First-principles data

Formula	Symmetry	Case	Theory	Remark	Result
TiNiSi2	-	(001) film, about 10 Å thick (on the ordered crystal's own axes)	DFT-PBE	-	density of states within about 0.2 eV of the Fermi level 0.658 states/eV per atom
CoNi2Si6	I4/mmm	(100) slab, 5.7 Å film	DFT-r2SCAN	-	density of states within about 0.2 eV of the Fermi level 0.516 states/eV per atom
TaW	P2/m	-	r²SCAN+SOC	-	density of states within about 0.2 eV of the Fermi level 0.751 states/eV per atom
MnP-type ZrTe	Pnma	-	DFT-PBE	-	density of states within about 0.2 eV of the Fermi level 0.409 states/eV per atom
PdNiGe2	Pmc2_1	-	DFT-PBE	-	density of states within about 0.2 eV of the Fermi level 0.259 states/eV per atom
tetragonal ZrAl3	-	(100) slab, 4.0 Å film	DFT-PBEsol	-	density of states within about 0.2 eV of the Fermi level 0.695 states/eV per atom
Hf3C2N	I4/mmm	(110) slab, 4.6 Å film	DFT-r2SCAN	-	density of states within about 0.2 eV of the Fermi level 0.247 states/eV per atom
Si9C	R3m	(11-20) slab, 7.4 Å film	DFT-PBEsol	doubtful	density of states within about 0.2 eV of the Fermi level 0.189 states/eV per atom
Fe2S3	R-3c	(0001) slab, 6.9 Å film	DFT-PBE	doubtful	density of states within about 0.2 eV of the Fermi level 1.278 states/eV per atom
TaVRu2	P4/mmm	(110) slab, 6.2 Å film	DFT-PBEsol	-	density of states within about 0.2 eV of the Fermi level 1.028 states/eV per atom
NbMoSe4	Pmma	sheet, 1 layer	DFT (LDA)	-	density of states within about 0.2 eV of the Fermi level 0.688 states/eV per atom
Hg	P6/mmm	(11-20) slab, 14.0 Å film	DFT-PBEsol	-	density of states within about 0.2 eV of the Fermi level 0.190 states/eV per atom
C49 TiSi2	Cmcm	(001) slab, 8.8 Å film	DFT-PBE	-	density of states within about 0.2 eV of the Fermi level 0.341 states/eV per atom
ScHfSi	P63/mmc	(10-10) surface, 12.1 Å film	DFT-PBE	-	density of states within about 0.2 eV of the Fermi level 1.007 states/eV per atom
Fe2AsI	P4mm	ultrathin sheet, 4 layers	DFT (LDA)	-	density of states within about 0.2 eV of the Fermi level 0.562 states/eV per atom; spin polarisation near the Fermi level 4.37 %; largest spin moment on one atom 2.591 μB
CoNiGe2	Pmc2_1	(010) slab, 5.9 Å film	DFT (LDA)	-	density of states within about 0.2 eV of the Fermi level 0.456 states/eV per atom
CoNiIn2	P4/mmm	-	DFT (LDA)	-	density of states within about 0.2 eV of the Fermi level 0.633 states/eV per atom; mean Fermi velocity 4.117 10⁵ m/s; spin polarisation near the Fermi level -2.98 %; largest spin moment on one atom 0.428 μB
2H-NbS2	P63/mmc	sheet, 3 layers	rSCAN	-	density of states within about 0.2 eV of the Fermi level 0.840 states/eV per atom
FeNiB2	Pmn2_1	-	DFT-PBE	doubtful	density of states within about 0.2 eV of the Fermi level 0.269 states/eV per atom
Fe	Fm-3m	-	SCAN	doubtful	density of states within about 0.2 eV of the Fermi level 1.522 states/eV per atom; mean Fermi velocity 3.868 10⁵ m/s
LaPtGe	I41md	-	DFT-PBEsol	-	density of states within about 0.2 eV of the Fermi level 0.638 states/eV per atom
Si2C	Fd-3m	(001) surface, 4.0 Å film	DFT-PBE	doubtful	density of states within about 0.2 eV of the Fermi level 0.322 states/eV per atom
WSiC2	R3m	(11-20) surface, 9.3 Å film	DFT-PBEsol	-	density of states within about 0.2 eV of the Fermi level 0.392 states/eV per atom
hexagonal FeGe	P6/mmm	(10-10) surface, 14.3 Å film	DFT-PBE	-	density of states within about 0.2 eV of the Fermi level 0.689 states/eV per atom; spin polarisation near the Fermi level -36.89 %; largest spin moment on one atom 2.123 μB
alpha-Hf	-	-	DFT-PBEsol	-	density of states within about 0.2 eV of the Fermi level 0.814 states/eV per atom
TiMoGe2Si2	F222	(110) slab, 4.2 Å film	DFT-PBE	-	density of states within about 0.2 eV of the Fermi level 0.546 states/eV per atom
LaSbTe	P4/nmm	(100) slab, 6.5 Å film	DFT-r2SCAN	doubtful	density of states within about 0.2 eV of the Fermi level 0.715 states/eV per atom
D022-TiGa3	I4/mmm	(100) slab, 5.6 Å film	DFT-r2SCAN	-	density of states within about 0.2 eV of the Fermi level 0.752 states/eV per atom
ordered Hf0.5Zr0.5N	P-6m2	(11-20) slab, 7.9 Å film	DFT-PBE	-	density of states within about 0.2 eV of the Fermi level 0.526 states/eV per atom
rock salt InTe	-	(001) slab, 12.6 Å film	DFT-PBE	-	density of states within about 0.2 eV of the Fermi level 0.428 states/eV per atom
AgAuSSe	R3m	(11-20) slab, 6.0 Å film	DFT-PBEsol	doubtful	density of states within about 0.2 eV of the Fermi level 0.371 states/eV per atom
Co3Se4	C2/m	(001) surface, 10.6 Å film	DFT-PBEsol	-	density of states within about 0.2 eV of the Fermi level 0.908 states/eV per atom; largest spin moment on one atom 0.000 μB